Calculated properties

formula & symmetry & case & method & remark & result \\
\hline
cubic Y2O3 & Ia-3 & Ca on Y's site next to a vacancy of O, charge 0, spin 1/2, on the Y site with 6 O at a mean 2.28 Å, about C1 symmetry, nucleus: Y with 5 O at 2.22 to 2.30 Å, with the most spin & HSE06 hybrid DFT & the isotropic part lacks core polarization & yttrium-89 principal hyperfine coupling closest to zero -61.9 MHz; intermediate-magnitude principal value of the ⁸⁹Y hyperfine tensor -63.1 MHz; ⁸⁹Y HFC principal value (largest in magnitude) -82.0 MHz \\
WO3 (tungsten trioxide) & P2_1/c & As at the O position (As_O), on the 4e site with 2 W neighbours at a mean 1.91 Å & r2SCAN meta-GGA & - & nearest-neighbour As–O distance, charge state +7 1.80 Å; magnitude of the As displacement from its lattice site for defect charge +7 2.11 Å \\
acetylacetone (enol) adsorbed on fluorinated wurtzite ZnO(0001), with 5.6 bridging F per nm² & - & coverage 0.92 per nm², intact & HSE06-D3//r²SCAN+rVV10 & not checked against measurements; the slab has an unscreened polarization field; a bond of the surface opens & adsorption energy (negative if bound) -1.71 eV \\
wurtzite GaN & P63mc & Be on Ga's site next to Sc on Ga's site, net spin 1 μB at charge 0 and 0 μB at charge -1 & DD-r²SCAN & such barriers missed their lab check, and real ones can be far lower & E_b,n (classical, CC diagram, q = 0 before capture) 1.68 eV \\
amine-functionalized monoclinic HfO2(001) bearing 3.8 bridging NH2 and 3.8 bridging OH groups per square nanometer & - & surface Hf atom (bonded to 6 O, and to F of the adsorbate; 1.6 Å below the adsorbate-free surface's top heavy atom) beside reacted HF (split into F (on Hf) and H (on N)), coverage 0.95 per nm² & r²SCAN ΔSCF on r²SCAN+rVV10 geometries & its lab check passed, but had no case like this; the surface is metastable, as it has a lower form; its calibration, in a metal, may not carry over; other products may be lower; less sure for a transition metal in a compound & Hf 4f7/2 binding energy (referenced to the vacuum level of the adsorbate-free surface, calibrated to one measured line) 21.05 eV \\
β-gallium oxide & - & Zn–Al complex (Zn_Ga–Al_Ga), charge +1, spin 1, on the Ga site with 4 O at a mean 1.84 Å and the Ga site with 6 O at a mean 2.00 Å, about C1 symmetry & PBEsol on HSE06 geometries & - & net unpaired spin on all aluminum atoms combined 0.00 electrons; net unpaired spin on all gallium atoms combined -0.03 electrons; net unpaired spin on all oxygen atoms combined 2.00 electrons; net unpaired spin on all zinc atoms combined 0.03 electrons \\
Rh(CH2CHCH2)(CO)2(a) → Rh(CH2CHCH)(CO)2(a) + H(a) on the Rh(111) surface with a preadsorbed hydrogen density of 9.9 atoms/nm² & - & 1.01 nm² cell & rev-vdW-DF2 & this method missed its lab check on clean surfaces' barriers; the barrier may be too high, as the path starts above the reactants' lowest state & reaction barrier measured from the adsorbed reactant 1.15 eV; transition-state level on the energy profile, with the gas-phase reactant as zero -1.89 eV; E_TS(covered) − E_TS(clean), both relative to the gas phase 0.69 eV \\
Ge4SeS3 & P-1 & interstitial As, an ordered alloy, with the pure elements as reservoirs & r²SCAN+rVV10 with HSE06 band edges & a lower state may be missing; not checked against measurements & formation energy for E_F in the middle of the band gap 1.50 eV; equilibrium charge state for a mid-gap Fermi level -1 e \\
elementary step SiH3Cl* → SiH3* + Cl* on the Si termination of tetragonal MoSi2(112) at 5.6 nm⁻² I precoverage & - & 1.24 nm² cell & rev-vdW-DF2 & not checked against measurements; the surface itself rearranges; the search may have missed a lower arrangement of the layer & reaction energy for separately adsorbed reactants and products 0.12 eV \\
NiCp2 adsorbed on Ir(111), with a quarter layer of O in fcc hollows (2×2) & - & coverage 0.98 per nm², intact & rev-vdW-DF2 & partly dissociated, with a bond stretched by over 18% & shortest adsorbate–surface Ni–Ir distance 2.49 Å \\
α-cristobalite SiO2(101) with a single-silanol surface concentration of 4.9 × 10¹⁴ cm⁻² & - & reaction Si-O-H* + LaCp3 → Si-O-La(C5H5)2* + CpH (next cycle's ligand exchange; following O-H* + SiCl4 → O-SiCl3* + HCl and then O-SiCl3* + H2O → O-SiCl2(OH)* + HCl and then O-SiCl2(OH)* + H2O → O-SiCl(OH)2* + HCl and then O-SiCl(OH)2* + H2O → O-Si(OH)3* + HCl; the grafted Si is bonded to one O of the surface), 1.63 nm² cell & rev-vdW-DF2//r²SCAN+rVV10 & not checked against measurements & reactant E_ad (negative for exothermic adsorption) -1.29 eV; reaction energy with reactants and products at infinite separation -0.37 eV; final-state energy with the by-product desorbed, referenced to the isolated reactants (best site found) -0.86 eV; reaction energy ΔE_r before product desorption, referenced to the separated reactants -1.10 eV; ΔE_des (gaseous product) 0.72 eV \\
polar orthorhombic (Pca21) HfO2 with Sc on 6.25% of the cation sites and H on 3.12% of the anion sites & - & stress-free, one quasi-random Hf30Sc2O62H2 cell, single domain, axis 1 the long one and 3 along the polarization as counted from fluorite & r2SCAN meta-GGA & not checked against measurements & C44 92 GPa; C55 90 GPa; C66 129 GPa \\
Ni-site Zn in amorphous Ni55W45 & - & mean over sites & RPBE on r²SCAN geometries & not checked against measurements; a learned potential made the glass; only 1 site gave a value; sites were chosen for an easy hop of the host's atom & solute–vacancy binding energy for an adjacent Ni vacancy (positive = attraction) -0.27 eV \\
amorphous In-Ga-Zn oxide (In:Ga:Zn = 2:3:1) & - & Zn atom (bonded to 4 O; 2.94 Å from the defect) at an O vacancy (charge 0; the missing O was bonded to 1 In and 2 Ga; nearest metals Ga at 1.6 Å, In at 1.7 Å, Ga at 2.2 Å, Zn at 2.9 Å and In at 3.1 Å) & r2SCAN meta-GGA & not checked against measurements; a learned potential made the glass; with the core hole its sign may differ & initial-state ΔBE(Zn 1s) vs. the Zn mean in the defect-free film 0.42 eV; initial-state chemical shift of the Zn 1s XPS binding energy from the same atom's defect-free value 0.12 eV \\
hexagonal germanium dioxide & - & N–Al complex (N_O–Al_Ge), charge 0, spin 1, about C1 symmetry, nucleus: O with 1 Al at 1.71 Å and 1 Ge at 1.72 Å, 2.76 Å from the atom with the most spin & HSE06 hybrid DFT & - & net p-electron spin within the atom's projector augmented-wave sphere 0.042 electrons \\
Mo3Si (trimolybdenum silicide) & Pm-3n & vacancy-mediated Cr diffusion, on Mo's site, paired with a vacancy of Mo & optB86b-vdW on r²SCAN geometries & the same calculation in r2SCAN missed its lab check & activation energy of diffusion at a fixed vacancy concentration 2.54 eV \\
Pca2₁ ZrO2 with Y on 6.25% and V on 6.25% of the cation sites & - & stress-free, one quasi-random Zr28Y2V2O64 cell, uniform polarization reversal with oxygen crossing the cation planes, through Pbcm & r2SCAN meta-GGA & not checked against measurements & ΔE_sw (switching barrier) 127.6 meV per formula unit; end-point energy difference of the switching path (final minus initial) at fixed dopant arrangement 5.8 meV per formula unit; c-axis spontaneous polarization, half the polarization change on switching 82.5 μC/cm2 \\
Os & P63/mmc & Sn migration by the vacancy mechanism, on Os's site, paired with a vacancy of Os & r2SCAN meta-GGA & - & Bader charge of Sn in the lowest-energy configuration 0.84 e; magnetic moment of Sn in the lowest-energy state 0 Bohr magnetons; ground-state relaxation volume 1.0 Å³; nearest tin-osmium separation in the lowest-energy state 2.68 Å \\
free-standing (100) slab of nonpolar orthorhombic (Pbcn) ZrO2 with 6 cation layers & - & indexed on a 5.0 × 5.6 × 5.2 Å cell, with 2 H2O taken up on each face per 29 Å² cell & r²SCAN+rVV10 & this method missed its lab check; the Pbcn crystal isn't quite a minimum; the bare film is only metastable & [E(slab + n H2O) − E(bare slab) − n E(H2O)]/n -2.184 eV \\
ZB GaN containing 4.17% calcium and 4.17% tin (cation basis) & - & stress-free, one quasi-random Ga44Ca2Sn2N48 cell & DFT-LDA & not checked against measurements & energy relative to the wurtzite-type (B4) structure 25.0 meV per formula unit \\
2H-aluminum nitride & - & Ti–Ge complex (Ti_Al–Ge_Al), charge -1, spin 1/2, about Cs symmetry, nucleus: Al with 4 N at 1.88 to 1.90 Å, 3.05 Å from the atom with the most spin, mean of 2 alike & DD-PBE0 on HSE06 geometries & - & e²qQ/h of ²⁷Al 2.33 MHz; spin-up minus spin-down electron count in the atom's Voronoi cell 0.007 electrons \\
amorphous In-Ga-Zn oxide (In:Ga:Zn = 1:3:6) & - & O atom (bonded to 2 Ga and 1 Zn; 2.91 Å from the defect) at an O vacancy (charge +2; the missing O was bonded to 2 Ga and 1 Zn; nearest metals Ga at 2.0 Å, Zn at 2.5 Å, Zn at 3.1 Å, Ga at 3.2 Å and Zn at 3.4 Å) & LAK on r²SCAN geometries & such values missed their lab check; a learned potential made the glass; includes a lasting rearrangement of the glass & ¹⁷O quadrupolar coupling constant C_Q -3.75 MHz \\
gaseous GaH2(NEtMe) & - & name: (ethylmethylamido)dihydridogallium & binary-encounter-Bethe (BEB) theory on G0W0 levels//ωB97X-D3(BJ) & not checked against measurements & Maxwellian electron-impact ionization rate coefficient at T_e = 2 eV 4.4e-16 m³/s; Maxwellian electron-impact ionization rate coefficient at T_e = 3 eV 3.3e-15 m³/s; Maxwellian electron-impact ionization rate coefficient at T_e = 5 eV 2.1e-14 m³/s; Maxwellian electron-impact ionization rate coefficient at T_e = 10 eV 1.1e-13 m³/s \\
NiSi2 (nickel disilicide) & Fm-3m & Co_i diffusion & r2SCAN meta-GGA & - & QTAIM (Bader) net atomic charge of Co at the saddle point -0.59 e; magnetic moment of Co at the transition state 0 Bohr magnetons; saddle-point relaxation volume 10.5 Å³; d_min(Co-Si) at the TS 2.12 Å; d_min(Co-Ni) at the TS 2.36 Å \\